Computed values

Calculations on surface-bound NH2 on the Ni-terminated (100) plane of delta-phase Ni2Si (unit-cell axes b < a < c) (1.05 nm² cell) with rev-vdW-DF2 (remark: not checked against measurements; the surface itself rearranges; may be far too high, as forms that rebuild the surface were set aside) yield an integral formation energy per adsorbate at 13.4 nm⁻², NH3(g)/H2(g) references of 0.04 eV.
With r2SCAN+rVV10//rev-vdW-DF2, we obtain for a layer of oxygen atoms adsorbed on the silicon-terminated (021) face of ZrSi2 (indexed with c < a < b) (0.92 nm² cell) (remark: not checked against measurements; the surface itself rearranges; lies above a mixture of thinner and denser layers in rev-vdW-DF2) a mean formation energy per adsorbate at 6.6 per nm², against O2(g) of -3.83 eV, a mean formation energy per adsorbate at 8.7 per nm², against O2(g) of -3.79 eV, a mean formation energy per adsorbate at 10.9 per nm², against O2(g) of -3.86 eV and a mean formation energy per adsorbate at 13.1 per nm², against O2(g) of -3.90 eV.
Calculations on Co/Si-terminated CoSi(100) with an adlayer of I atoms (1.17 nm² cell) with RPBE//rev-vdW-DF2 (remark: not checked against measurements) yield a mean formation energy per adsorbate at 0.9 per nm², against I2(g) of -1.19 eV, a mean formation energy per adsorbate at 1.7 per nm², against I2(g) of -1.19 eV, a mean formation energy per adsorbate at 2.6 per nm², against I2(g) of -1.17 eV, a mean formation energy per adsorbate at 3.4 per nm², against I2(g) of -1.16 eV, a mean formation energy per adsorbate at 4.3 per nm², against I2(g) of -1.14 eV and a mean formation energy per adsorbate at 5.1 per nm², against I2(g) of -1.12 eV.
With rev-vdW-DF2, we obtain for an adlayer of BH on Ru(0001) (1.02 nm² cell) an integral formation energy per adsorbate at 21.6 nm⁻², BH3(g)/H2(g) references of -1.55 eV and an integral formation energy per adsorbate at 23.6 nm⁻², BH3(g)/H2(g) references of -1.45 eV.